kyanite (Al₂SiO₅), neutral silicon vacancy (site 1 of 2), 32-atom cell by r2SCAN+rVV10 -> net spin magnetization integrated over the cell 4 Bohr magnetons, maximum site-projected spin moment 0.744 Bohr magnetons
Ga2TeSe (P3m1), Ge substituting for Ga (site 4 of 4), 1 in 16 by PBE+D3(BJ) (remark: doubtful: the moment doesn't fit the electron count, so bands are partly filled on this k-mesh) -> net spin magnetization integrated over the cell 0.667 Bohr magnetons, maximum site-projected spin moment 0.061 Bohr magnetons